crystal; space group; theory; remark; energy per atom referenced to the R3̄m atomic arrangement [meV per atom]
tetragonal Nb₂CN; No. 123; r²SCAN; doubtful; 48.13
CoFe; Fd-3m; WC; doubtful: it includes the strain energy of another functional's geometry; 6.060
cubic TiNbC₂; No. 227; PET-OMat-S (machine-learned potential); -; 0.016
orthorhombic PdAu; No. 74; GGA-PBEsol; -; -8.337
AuAg; Fd-3m; EAM (force field); -; 1.109
cubic LiNiO₂ (lithium nickelate); No. 227; GGA-PBEsol; doubtful: it includes the strain energy of another functional's geometry; 0.210
tetragonal ScGaN₂; No. 123; PET-OMAD-S (machine-learned potential); -; 58.95
tetragonal ZrTaC₂; No. 123; GGA-PBE; doubtful: it includes the strain energy of another functional's geometry; 41.03